PBEsol run on ZnMg₂S₂Se [C2] finished: transverse acoustic velocity v_T in polycrystalline form = 3.219 km s⁻¹, Debye temperature (elastic) = 402.9 K
PBEsol run on CsBrF6 [R-3m], -3% uniaxial strain along [0001] (remark: doubtful) finished: effective mass of electrons = 2.13 m_e
LAK run on As₄PbS₈ [F4̄3m], at 4.5 GPa finished: volume per atom = 23 Å^3/atom
MACE-MPA-0 (machine-learned potential) run on Ag2CdSiO4 [I-4] finished: G_VRH = 11.81 GPa, polycrystalline Young's modulus (Hill) = 33.93 GPa, C11 = 139.4 GPa, C12 = 87.15 GPa, C13 = 68.56 GPa, C33 = 100.1 GPa
r²SCAN run on Sc₄PdCu₂Ga intermetallic [R3̄m], -1% biaxial strain in the (11-20) plane finished: lattice parameter c = 22.57 Å, density = 5.724 g cm⁻³, average nearest-neighbor distance = 2.797 Å, shortest Cu nearest-neighbour distance = 2.790 Å, longest Cu bond length in the first coordination shell = 3.313 Å, ε_⊥ (normal to the (112̄0) plane) = 0.812 %
HSE06+D3 run on C2H6Cl5SeTa [Cmc21] finished: longest H bond length in the first coordination shell = 1.087 Å
HISS run on hafnium zirconium sulfide (Hf₅ZrS₃) [R3] finished: density of electronic states g(E) within roughly 0.2 eV on either side of the Fermi level = 0.203 states/eV per atom
SCAN run on Al3O [P6322] finished: theoretical band-gap energy = 0.0 eV
r²SCAN-L run on YZnPb2 [P4/nmm] (remark: doubtful: it includes the strain energy of another functional's geometry) finished: heat of formation = -0.3 eV per atom
TM run on ScSiO [R3̄m] finished: heat of formation = -2.2 eV per atom
SevenNet-l3i5 (machine-learned potential) run on ZrCo₃ intermetallic [Pm3̄m] (remark: without LO-TO splitting) finished: highest-frequency Γ mode without LO–TO splitting = 235 cm⁻¹
PET-MAD-S 1.6+D3(BJ) (machine-learned potential) run on Te2SbAsCl2 [Cm] finished: volume per atom = 30 Å^3/atom
PET-OMAD-S (machine-learned potential) run on ordered Ti₀.₅Zr₀.₅N [C2/m], -0.8% uniaxial strain along [010] finished: volume per atom = 11 Å^3/atom
HSE06 run on ordered Si₀.₁₂₅Ge₀.₈₇₅P₂ [R3̄] finished: theoretical band-gap energy = 0.0 eV
r²SCAN run on hafnium tantalum niobium carbide (HfTa₃Nb₃C₇) [R3m] finished: volume per atom = 11 Å^3/atom
SevenNet-0 (machine-learned potential) run on hafnium vanadium tungsten carbide (Hf₂VWC₄) [C2/m] finished: volume per atom = 11 Å^3/atom
PBEsol run on zinc hafnium lead oxide (Zn₂HfPbO₆) [R3], on the lattice of Zn2HfSnO6 finished: theoretical smallest valence-to-conduction band gap at the same k-point = 1.124 eV
r²SCAN run on Cd₃Be₂STe₄ [Cm] finished: heat of formation = -0.6 eV per atom
HSE06 run on Cr₂FePt₉ intermetallic [P4/mmm] finished: density of electronic states g(E) within roughly 0.4 eV on either side of the Fermi level = 0.461 states/eV per atom, spin polarization ratio near the Fermi energy = 13.91 %, highest spin magnetic moment among all atomic sites = 3.820 μ_B
r²SCAN run on beta-ZrSi, -2% uniaxial strain along [001] finished: longest Si bond length in the first coordination shell = 2.935 Å, ⟨ε_⊥⟩ = 0.595 %
HSE06 run on BeZn₄Se₂Te₃ [R3m] finished: volume per atom = 25 Å^3/atom
r²SCAN run on MnNiZn₆ intermetallic [I4/mmm], at 6 GPa finished: reflectivity at 589 nm = 55.29 %, real refractive index (589 nm) = 2.273, imaginary refractive index (589 nm) = 3.102, real refractive index (193 nm) = 0.978, imaginary refractive index (193 nm) = 2.244
r²SCANh run on Ca3SbBrCl2 [P4/mmm] finished: volume per atom = 31 Å^3/atom
PET-OMAD-S (machine-learned potential) run on ZrNbSi₂As₂ [P4mm] (remark: without LO-TO splitting) finished: highest-frequency Γ mode without LO–TO splitting = 368 cm⁻¹